First-principles data

BaFeSi3O9 (Ama2) by r2SCAN+U -> mass per unit volume 3.79 g/cm³, decomposition energy (negative if stable) 67 meV per atom
Nd2NiO4 (Immm) by r2SCAN+U -> mass per unit volume 7.07 g/cm³, decomposition energy (negative if stable) 92 meV per atom
CsC6O3NH4 (P21/c) by r2SCAN -> mass per unit volume 2.34 g/cm³, decomposition energy (negative if stable) 142 meV per atom, E_coh per atom 5.20 eV/atom
TiMo2Sn (P4/nmm) by r2SCAN -> mass per unit volume 8.00 g/cm³, E_coh per atom 4.85 eV/atom, density of states at the Fermi level 0.646 per eV per atom